Simulation summary

PET-OMat-S (machine-learned potential) predicts that Nb2Co2GaBi (I-42d) has an atomic volume of 17.4 Å3/atom.
PBEsol+D3(BJ) gives K2Ga2S2TeSe (Pm) (remark: doubtful: it includes the strain energy of another functional's geometry) an E_f of -0.72 eV per atom.
HSEsol predicts that IrRhPt10 (I4/mmm) (at 4.5 GPa) has a calculated band gap of 0.00 eV.
HLE17 predicts that Mg2CdZn3S6 (P3m1) has a hole effective mass (harmonic mean over directions) of 0.827 m_0.
HSE06 predicts that Sr2ZnGa3Al4 (P-4m2) has a D(E) averaged from about 0.2 eV below to about 0.2 eV above E_F of 0.145 states/eV per atom.
PBEsol predicts that LaZrTaO6 (P-31c) has an atomic volume of 14.2 Å3/atom.
PBEsol predicts that TaIrPtZn (I-4m2) (remark: without LO-TO splitting) has a highest-frequency Γ mode without LO–TO splitting of 201 1/cm.
r2SCAN predicts that ordered Mg0.25Hg0.75Se0.25Te0.5S0.25 (Pm) (using the MgCd3SeTe2S cell parameters) has a lowest zone-center optical phonon frequency (negative if imaginary) of 14.00 1/cm.